ScTiZn (#129) by HISS → density of states within about 0.2 eV of the Fermi level 0.318 states/eV per atom
Mg2RuInGa2 (#12) by OFR2 → volume 17.7 Å³ per atom
Y2CuAu (Fm-3m), on the lattice of Y2CuGa by LDA → theoretical band gap 0.00 eV
CaPbF6 (#225), at p = 8 GPa by PBEsol → lowest optical phonon at the zone centre (negative if imaginary) -108.0 cm⁻¹, mean electronic relative permittivity 2.119, long-wavelength refractive index (mean over directions) 1.456, birefringence (extraordinary less ordinary index) 0.000